According to r2SCAN meta-GGA, Ba8CuGa2 (space group C2/m, No. 12) has an energy of formation of -0.2 eV/atom.
At the r²SCAN+rVV10 level, KNa2Sn2Br7 (space group Imm2, No. 44) shows an energy of formation of -1.3 eV/atom.
At the r2SCAN meta-GGA level, Sc2RhSi2 (space group C2/m, No. 12) shows an energy of formation of -1.0 eV/atom.
At the r2SCAN meta-GGA level, Sc2Mn3Co (space group C2/m, No. 12) shows an energy of formation of -0.2 eV/atom.
At the r2SCAN meta-GGA level, LuCu4Al (space group Cmmm, No. 65) shows an energy of formation of -0.3 eV/atom.
According to r2SCAN meta-GGA, HgSc(CO3)2 (space group P-1, No. 2) has an energy of formation of -1.9 eV/atom.
According to r2SCAN meta-GGA, VNi6Cu2 (space group P-62m, No. 189) has an energy of formation of 0.0 eV/atom.
According to r2SCAN meta-GGA, MoPd6Cu (space group P4/mmm, No. 123) has an energy of formation of -0.1 eV/atom.